Formula, Case, Theory, Remark, Quadrupole coupling C_Q of ¹¹⁵In [MHz], Field-gradient asymmetry η
low-density amorphous InGaZnO4 (4.75 g/cm³), "In atom (bonded to 5 O; 3.65 Å from the defect) at an O vacancy holding one H (charge -1; as H on metal; the missing O was bonded to 2 In and 1 Zn; nearest metals In at 1.4 Å, In at 2.4 Å, Zn at 2.6 Å, Ga at 3.1 Å and In at 3.7 Å)", r2SCAN, "such values missed their lab check, which had only other elements; a learned potential made the glass; metals trap two of the electrons, and in HSE06 such forms are almost never as stable as charge +1", 342, 0.24